Calculated properties

We ran optB88-vdW//rev-vdW-DF2 on H loss from adsorbed SiH₂Cl₂ to give SiHCl₂* and H* on the Ni/Si termination of NiSi(111) after preadsorption of 2.6 PF₃/nm² (1.16 nm² cell) (remark: the same calculation in rev-vdW-DF2 missed its lab check on clean surfaces' barriers; the barrier may be too high, as the path starts above the reactants' lowest state; the layer rearranges into a higher form than its reference, and a lower one may exist; it binds differently on the clean surface) and found that its energy of the transition state less that on the clean surface, both relative to the gas is 0.50 eV.
We ran r²SCAN+rVV10//rev-vdW-DF2 on the elementary step N₂H₄(ad) → NH₂NH(ad) + H(ad) on acac-modified Mo(110) (ligand density 2.3 nm⁻²) (1.75 nm² cell, acac: acetylacetonate) (remark: the same calculation in rev-vdW-DF2 missed its lab check on clean surfaces' barriers; the layer has a lower arrangement that the search missed; the clean surface's cell may differ in width) and found that its energy of the transition state less that on the clean surface, both relative to the gas is 0.46 eV.
When the reaction Ru(C6H6)(chd)* → Ru(cyclo[CH2CHCHCHCHCH])(C6H6)* + H* on Ru(10-15) precovered with 5.9 O per nm² (1.69 nm² cell, chd: 1,3-cyclohexadiene) is calculated with rev-vdW-DF2 (remark: this method missed its lab check on clean surfaces' barriers; the barrier may be far too high, as the path may not begin at the reactant's lowest pose; the layer rearranges into a higher form than its reference, and a lower one may exist; the search may have missed a lower arrangement of the layer; the barrier may be too low, as DFT didn't follow the whole path; the clean surface's value is doubtful), the energy of the transition state less that on the clean surface, both relative to the gas is 0.98 eV.
When Cl loss from adsorbed Al(CH₃)₂Cl to give Al(CH₃)₂* and Cl* on the Al/Co termination of CoAl(110) after preadsorption of 6.6 CO/nm² (0.91 nm² cell) is calculated with optB88-vdW//rev-vdW-DF2 (remark: the same calculation in rev-vdW-DF2 missed its lab check on clean surfaces' barriers; it binds differently on the clean surface; the clean surface's value is doubtful), the energy of the transition state less that on the clean surface, both relative to the gas is 1.06 eV.
When (CH₃)₂NNH₂* → N(CH₃)₂* + NH₂* on NH/Ir(111) (NH precoverage = 7.8 nm⁻²) (1.03 nm² cell) is calculated with RPBE//rev-vdW-DF2 (remark: the layer has a lower arrangement that the search missed; it binds differently on the clean surface), the energy of the transition state less that on the clean surface, both relative to the gas is 1.99 eV.
We ran RPBE//rev-vdW-DF2 on SiH₄* + I* → SiH₃* + HI* at the Si-terminated (101̄2) facet of NbSi₂ with 5.2 I per nm² already preadsorbed (1.53 nm² cell) (remark: the barrier may be too high, as the path starts above the reactants' lowest state; the layer rearranges into a higher form than its reference, and a lower one may exist) and found that its energy of the transition state less that on the clean surface, both relative to the gas is 1.69 eV.
When HCOOH* → COOH* + H* on Rh(211) precovered with 5.6 Cl/nm² (1.07 nm² cell) is calculated with RPBE//rev-vdW-DF2 (remark: the barrier may be too high, as the path starts above the reactants' lowest state), the energy of the transition state less that on the clean surface, both relative to the gas is 1.11 eV.
When the reaction SiH3Cl* → SiH2Cl* + H* on Si-terminated CoSi2(111) precovered with 2.7 Me-amd per nm² (1.49 nm² cell, Me-amd: N,N'-dimethylacetamidinate) is calculated with RPBE//rev-vdW-DF2 (remark: the layer has a lower arrangement that the search missed; the clean surface's cell may differ in width; DFT didn't follow the whole path; the clean surface's value is doubtful; it binds differently on the clean surface), the energy of the transition state less that on the clean surface, both relative to the gas is 0.10 eV.